Computed values

formula	symmetry	case	theory	remark	result
CaZnAs	C2/m	-	r²SCAN	-	hole effective mass (harmonic mean over directions) 0.752 m₀; G_Hill 28.89 GPa; Hill Young's modulus EH 73.97 GPa; Voigt-Reuss-Hill Poisson ratio ν_VRH 0.280; isotropic aggregate VP 4.634 km s⁻¹
InAl4P4N	Imm2	-	PBEsol	doubtful	hole effective mass (harmonic mean over directions) 0.382 m₀
Sr2AuO2I	R-3m	-	LAK	doubtful	hole effective mass (harmonic mean over directions) 6.611 m₀
Zn3STe2	P3m1	uniaxially strained by +1% along [1-100], zero transverse strain	r²SCAN	-	hole effective mass (harmonic mean over directions) 0.323 m₀
K3TeO4F	P-43m	-	HSEsol	doubtful	hole effective mass (harmonic mean over directions) 5.019 m₀
SrPdO3	P6_3/mmc	-	PBEsol	-	hole effective mass (harmonic mean over directions) 2.064 m₀
C18H14O2Se2	P-1	-1.5% isotropic strain within the (010) plane	r2SCAN+rVV10+SOC	doubtful	hole effective mass (harmonic mean over directions) 1.222 m₀
Sr3Pb5O8	I4mm	constrained to the Ba3Pb5O8 lattice	r²SCAN	-	hole effective mass (harmonic mean over directions) 2.251 m₀; optical transition energy (median) 5.354 eV
Bi2WO6	C2/m	-3% [010] uniaxial strain	PBEsol	-	hole effective mass (harmonic mean over directions) 2.106 m₀; elastic strain energy 12.25 meV/atom; uniaxial stress (tension positive) -9.130 GPa
NaAlS2	R-3m	-	WC	doubtful	hole effective mass (harmonic mean over directions) 0.745 m₀
C16H24B2P2	P-1	at a pressure of 0.5 GPa	mBEEF	doubtful	hole effective mass (harmonic mean over directions) 2.165 m₀
Sc3InAlN5	R3m	+0.75% isotropic strain within the (10-10) plane	r²SCAN	-	hole effective mass (harmonic mean over directions) 0.649 m₀; elastic strain energy 1.555 meV/atom; average in-plane stress (σxx + σyy)/2 (tensile > 0) 3.287 GPa
H3PO4	Cm	at 4 GPa	mTASK	doubtful	hole effective mass (harmonic mean over directions) 3.001 m₀
RbMgCuTe2	I-4m2	-	PBEsol	doubtful	hole effective mass (harmonic mean over directions) 0.476 m₀
Na2MgSiS4	I-42m	-	TASK	-	hole effective mass (harmonic mean over directions) 1.023 m₀
Ti4O4TeS3	I4mm	-	rev-vdW-DF2	doubtful: the gap is so narrow that the bands may be inverted	hole effective mass (harmonic mean over directions) 0.466 m₀
MgSnSb2O8	C2/m	-	r2SCAN-L	doubtful	hole effective mass (harmonic mean over directions) 1.401 m₀
alpha-GeSe	Pnma	+0.75% [010] uniaxial strain	rev-vdW-DF2	-	hole effective mass (harmonic mean over directions) 0.339 m₀; elastic strain energy 0.194 meV/atom; uniaxial stress (tension positive) 0.359 GPa
Cs2Te5	C2/m	-	LDA	-	hole effective mass (harmonic mean over directions) 0.426 m₀
Ba2AlSnP	P2_1/m	-	r²SCAN	doubtful: the gap is so narrow that the bands may be inverted	hole effective mass (harmonic mean over directions) 0.224 m₀
C26H26S2	P-1	at a pressure of 3 GPa	rVV10	doubtful: the cell isn't fully relaxed	hole effective mass (harmonic mean over directions) 1.225 m₀
CsLaIn2Cl6	R3	-	TASK	-	hole effective mass (harmonic mean over directions) 1.355 m₀
GeH3Cl	Cmc2_1	at a pressure of 2 GPa	r2SCAN+D3(BJ)	doubtful	hole effective mass (harmonic mean over directions) 1.101 m₀
HP2-SiS2	-	-	PBEsol	doubtful	hole effective mass (harmonic mean over directions) 1.402 m₀
Al4CO4	Cmc2_1	(001)-plane biaxial strain: +2%, cell clamped out of plane	PBEsol	doubtful	hole effective mass (harmonic mean over directions) 7.498 m₀
Mg2SiO4	P-3m1	-0.8% biaxial strain in the (0001) plane	PBEsol	-	hole effective mass (harmonic mean over directions) 3.272 m₀; elastic strain energy 1.192 meV/atom; average in-plane stress (σxx + σyy)/2 (tensile > 0) -1.944 GPa
Sr10N4SeS3	P1	-	PBEsol	-	hole effective mass (harmonic mean over directions) 1.919 m₀
In2Sc3AlN6	Pm	-	LMBJ	-	hole effective mass (harmonic mean over directions) 0.506 m₀
Cs2PdO2	Immm	-	r²SCAN	-	hole effective mass (harmonic mean over directions) 1.521 m₀; G_Hill 24.28 GPa; Hill Young's modulus EH 63.79 GPa; Voigt-Reuss-Hill Poisson ratio ν_VRH 0.314; isotropic aggregate VP 3.693 km s⁻¹
InGaSe2	P3m1	-	r2SCAN+D3(BJ)	-	hole effective mass (harmonic mean over directions) 0.248 m₀; G_Hill 16.78 GPa; Hill Young's modulus EH 42.14 GPa; C11 82.61 GPa; C12 25.55 GPa
BaPb2Te3	P-3m1	-	GLLB-SC	-	hole effective mass (harmonic mean over directions) 0.359 m₀
LiNbO3-type MgTiO3	R3c	uniaxially strained by +2.25% along [1-100], zero transverse strain	LDA	-	hole effective mass (harmonic mean over directions) 1.928 m₀